According to r²SCAN, In2Al3As2Sb3 [R3m] has a mean electron effective mass of 0.06 electron masses. According to AM05, HfSn2 [Cmcm] (ε_biax = -0.75% in the (001) plane) has a density of states within about 0.2 eV of the Fermi level of 0.366 states/eV per atom, an energy relative to the unstrained cell of 1.004 meV/atom and a mean in-plane stress, positive in tension of -1.002 GPa.